First-principles data

- (001)-stacked superlattice of MgO and ZnO, both in the sodium chloride structure, cation planes per layer: 2 and 2 alternating, stress: 0, space group: P4/nmm, axes: pseudocubic, a ≤ b: LDA (remark: the same calculation in r2SCAN+rVV10 missed its lab check) soft-mode frequency along the a axis 307 cm^-1, ω_soft (E ∥ b) 307 cm^-1, soft-mode frequency ωs in the c direction 243 cm^-1, soft-mode fraction of the ionic dielectric constant along a 0.75, relative weight of the soft mode in the phonon part of the permittivity (E ∥ b) 0.75, relative weight of the soft mode in the phonon part of the permittivity (E ∥ c) 0.39
- anatase TiO₂ co-doped with 1 Bi on Ti and 1 F on O sites per 16 formula units, minimum-energy configuration among those examined, symmetry P1, at zero applied stress, ideal anatase axes ordered a ≤ b: r2SCAN+rVV10 (remark: this method missed its lab check; functionals give different space groups; the cell is polar, so this may be a frozen ferroelectric's response) soft-mode frequency along the a axis 250 cm^-1, ω_soft (E ∥ b) 236 cm^-1, soft-mode frequency ωs in the c direction 320 cm^-1, soft-mode fraction of the ionic dielectric constant along a 0.50, relative weight of the soft mode in the phonon part of the permittivity (E ∥ b) 0.36, relative weight of the soft mode in the phonon part of the permittivity (E ∥ c) 0.15
- perovskite-type SrHfO₃ with 1 W on the Hf sublattice and 1 vacancy on the Sr sublattice per 8 formula units, lowest-energy configuration found, zero stress, space group P1, pseudocubic axes with a ≤ b ≤ c: LDA (remark: the same calculation in r2SCAN+rVV10 missed its lab check; the cell is polar, so this may be a frozen ferroelectric's response) soft-mode frequency along the a axis 70 cm^-1, ω_soft (E ∥ b) 215 cm^-1, soft-mode frequency ωs in the c direction 168 cm^-1, soft-mode fraction of the ionic dielectric constant along a 0.09, relative weight of the soft mode in the phonon part of the permittivity (E ∥ b) 0.09, relative weight of the soft mode in the phonon part of the permittivity (E ∥ c) 0.08
- cell of 16 CaO formula units in the NaCl structure with 1 Mg substituting for Ca, stress-free, space group Im-3m, pseudocubic axes a ≤ b ≤ c: PBEsol (remark: the same calculation in r2SCAN+rVV10 missed its lab check) soft-mode frequency along the a axis 183 cm^-1, ω_soft (E ∥ b) 183 cm^-1, soft-mode frequency ωs in the c direction 183 cm^-1, soft-mode fraction of the ionic dielectric constant along a 0.20, relative weight of the soft mode in the phonon part of the permittivity (E ∥ b) 0.20, relative weight of the soft mode in the phonon part of the permittivity (E ∥ c) 0.20
- cell of 16 CaO formula units in the NaCl structure with 4 Be substituting for Ca, one quasirandom arrangement, vanishing stress tensor, sp. gr. P1, pseudocubic directions labeled so that a ≤ b ≤ c: PBEsol (remark: the same calculation in r2SCAN+rVV10 missed its lab check) soft-mode frequency along the a axis 356 cm^-1, ω_soft (E ∥ b) 348 cm^-1, soft-mode frequency ωs in the c direction 319 cm^-1, soft-mode fraction of the ionic dielectric constant along a 0.07, relative weight of the soft mode in the phonon part of the permittivity (E ∥ b) 0.07, relative weight of the soft mode in the phonon part of the permittivity (E ∥ c) 0.12
- anatase TiO₂ co-doped with 1 Sb on Ti and 1 N on O sites per 16 formula units, most stable configuration found, fully relaxed, Pm symmetry, ideal anatase axes, a ≤ b: PBEsol (remark: the same calculation in r2SCAN+rVV10 missed its lab check) soft-mode frequency along the a axis 238 cm^-1, ω_soft (E ∥ b) 235 cm^-1, soft-mode frequency ωs in the c direction 311 cm^-1, soft-mode fraction of the ionic dielectric constant along a 0.60, relative weight of the soft mode in the phonon part of the permittivity (E ∥ b) 0.63, relative weight of the soft mode in the phonon part of the permittivity (E ∥ c) 0.15
- Cd-doped SrHfO₃ perovskite (1 Cd replacing Sr per 8 f.u.), SG P4̄m2, σij = 0, pseudocubic a ≤ b ≤ c: PBEsol (remark: the same calculation in r2SCAN+rVV10 missed its lab check) soft-mode frequency along the a axis 44 cm^-1, ω_soft (E ∥ b) 44 cm^-1, soft-mode frequency ωs in the c direction 42 cm^-1, soft-mode fraction of the ionic dielectric constant along a 0.18, relative weight of the soft mode in the phonon part of the permittivity (E ∥ b) 0.18, relative weight of the soft mode in the phonon part of the permittivity (E ∥ c) 0.56
- perovskite SrZrO₃ with 1 Sc and 1 Nb both substituting for Zr per 8 formula units, lowest-energy configuration found, zero stress, space group P1̄, pseudocubic axes with a ≤ b ≤ c: LDA (remark: the same calculation in r2SCAN+rVV10 missed its lab check) soft-mode frequency along the a axis 121 cm^-1, ω_soft (E ∥ b) 155 cm^-1, soft-mode frequency ωs in the c direction 160 cm^-1, soft-mode fraction of the ionic dielectric constant along a 0.20, relative weight of the soft mode in the phonon part of the permittivity (E ∥ b) 0.13, relative weight of the soft mode in the phonon part of the permittivity (E ∥ c) 0.20